revPBE+D3(BJ) predicts that the neutral point defect Ge_S in GeS2 (space group P42/nmc) (24-atom cell, S-rich) (remark: doubtful: it includes the strain energy of another functional's geometry) has an energy of formation of 2.69 eV.
SevenNet-0 (machine-learned potential) gives the neutral point defect Ge_i in HfGeSi4N8 (space group I-4) (28-atom cell, from the pure elements) an energy of formation of 4.74 eV.
GGA-PBEsol gives a neutral La interstitial in LaScSi2O7 (space group C2) (33-atom cell, from the pure elements) (remark: doubtful: it includes the strain energy of another functional's geometry) an energy of formation of 3.60 eV.
GGA-PBE predicts that the neutral point defect V_Se (site 1 of 2) in Cu2Ga2SSe3 (space group C2) (32-atom cell, from the pure elements) has an energy of formation of 2.27 eV.